DFT results

Calculations on Ba₆PtS₅ [C2/m] with r2SCAN+rVV10 yield a distance to the next valence band of 0.00 eV.

Calculations on cubic perovskite barium zirconium sulfide with r2SCAN+rVV10 yield a distance to the next valence band of 0.00 eV.

Calculations on C₁₀H₇Br₅O₂ [Cc] with r2SCAN+rVV10 yield a distance to the next valence band of 0.00 eV.

With r²SCAN, we obtain for antifluorite potassium hexachloropalladate a distance to the next valence band of 0.00 eV.